At the r2SCAN meta-GGA level, Sc(Ti)⁰ in magnesium scandium titanium sulfide Mg₂ScTi₃S₈ (space group R3̄m, no. 166) (calculated in a cell of 28 atoms) shows a DOS near EF (about ±0.4 eV) of 0.610 states/eV per atom.
At the MS-B86bl level, Sr(Y) in yttrium hafnium phosphide Y₂HfP₃ (space group P3̄m1, no. 164) (1 in every 8 substituted) shows a DOS near EF (about ±0.4 eV) of 0.212 states/eV per atom.
According to DFT-LDA, the Mg-Pt-Al compound Mg₂Pt₃Al (space group Cmmm, no. 65) has a DOS near EF (about ±0.4 eV) of 0.245 states/eV per atom.
According to DFT (PBEsol), ordered AlP₀.₅As₀.₅ (space group P6̄m2, no. 187) has a DOS near EF (about ±0.4 eV) of 0.202 states/eV per atom.
At the r2SCAN+SOC level, Vac(Ti)⁰ in titanium vanadium tungsten silicide TiVWSi₆ (space group P2, no. 3) (calculated in a cell of 36 atoms) shows a DOS near EF (about ±0.4 eV) of 0.315 states/eV per atom.
According to r2SCAN meta-GGA, Al(Ge) in hafnium ruthenium germanide Hf₃Ru₄Ge (space group Pmmm, no. 47) (1 in every 4 substituted) has a DOS near EF (about ±0.4 eV) of 0.169 states/eV per atom.
At the DFT (PBEsol) level, the calcium palladium silicide CaPdSi (space group P2₁/c, no. 14) shows a DOS near EF (about ±0.4 eV) of 0.394 states/eV per atom.
According to optB88-vdW, Bi substituting for Sb in Ti6InSb2 (space group P-62m) (16.7% Bi) has a DOS near EF (about ±0.4 eV) of 0.852 states/eV per atom.
At the HSE06 hybrid DFT level, As substituting for N in δ-WN (space group P-6m2) (1 in 18) (remark: doubtful: the cells may differ in a second way, such as a distortion that only some of them made, so their differences needn't come from the stated change) shows a DOS near EF (about ±0.4 eV) of 0.342 states/eV per atom.
According to HSEsol, the Co-Ga-Al compound Co₆GaAl₅ (space group Cmmm, no. 65) (remark: doubtful: the average over energy may be far from the value at the Fermi level itself, and can even change the other way) has a DOS near EF (about ±0.4 eV) of 0.271 states/eV per atom.
According to r2SCAN+SOC, the Pt-Pd compound Pt₂Pd₇ (space group P3̄1m, no. 162) has a DOS near EF (about ±0.4 eV) of 1.580 states/eV per atom.
According to SOGGA, Ni(Co) in Co-Pt compound CoPt₄ (space group I4/mmm, no. 139) (1 in every 5 substituted) has a DOS near EF (about ±0.4 eV) of 1.310 states/eV per atom, a spin polarization near EF of -17.35 %, a total magnetic moment per cell of 13.44 Bohr magnetons and a maximum site-projected spin moment of 1.998 Bohr magnetons.
According to HSE06 hybrid DFT, Pt(Ag) (next to 10 Ag and 2 Au) in Au-Ag compound Au₂Ag₇ (space group P3̄1m, no. 162) (1 in every 21 substituted) (remark: doubtful) has a DOS near EF (about ±0.4 eV) of 0.221 states/eV per atom.
According to AM05, ordered Hf₀.₁₂₅Zr₁.₈₇₅S (space group P3m1, no. 156) has a DOS near EF (about ±0.4 eV) of 0.578 states/eV per atom.
At the r2SCAN+rVV10 level, Cr(Ta) in tantalum disilicide (TaSi₂) (space group P3₁12, no. 151) (1 in every 9 substituted) shows a DOS near EF (about ±0.4 eV) of 0.295 states/eV per atom.
According to WC, Nb substituting for Hf (site 1 of 2) in Hf4C2SbAs (space group P-6m2) (1 in 16) has a DOS near EF (about ±0.4 eV) of 0.415 states/eV per atom.
According to BEEF-vdW, V(Sc)⁰ in scandium nickel silicide ScNi₂Si (space group P6₃/mmc, no. 194) (calculated in a cell of 32 atoms) has a DOS near EF (about ±0.4 eV) of 0.579 states/eV per atom.
According to r2SCAN meta-GGA, Fe substituting for Rh in HfRhCoIn (space group I-4m2) (1 in 8) has a DOS near EF (about ±0.4 eV) of 0.351 states/eV per atom.
At the r2SCAN meta-GGA level, the Ag-Pd-Al compound AgPd₅Al₉ (space group R3, no. 146) shows a DOS near EF (about ±0.4 eV) of 0.206 states/eV per atom and a ΔH_mix relative to Ag₂Al₃ (P3̄m1) and Pd₂Al₃ (P3̄m1) of -18.92 meV atom⁻¹.
At the r2SCAN meta-GGA level, V(Hf)⁰ (site 2 of 2) in ordered HfAs₀.₅P₀.₅ (space group R3m, no. 160) (calculated in a cell of 52 atoms) shows a DOS near EF (about ±0.4 eV) of 0.240 states/eV per atom.
At the DFT-LDA level, Srᵢ⁰ in strontium yttrium selenide Sr₄YSe₅ (space group I4/m, no. 87) (calculated in a cell of 30 atoms) shows a DOS near EF (about ±0.4 eV) of 0.348 states/eV per atom.
At the HSE06 hybrid DFT level, Ge(Ni)⁰ in palladium nickel germanide PdNiGe (space group P4/nmm, no. 129) (calculated in a cell of 24 atoms) shows a DOS near EF (about ±0.4 eV) of 0.341 states/eV per atom.
At the r2SCAN meta-GGA level, In(Zn) in Ba-Sr-Zn compound BaSr₂Zn (space group C2/m, no. 12) (1 in every 8 substituted) shows a DOS near EF (about ±0.4 eV) of 0.957 states/eV per atom.
At the rev-vdW-DF2 level, the Ru-Ir-Cu-Al compound RuIrCu₂Al₈ (space group C222, no. 21) shows a DOS near EF (about ±0.4 eV) of 0.380 states/eV per atom.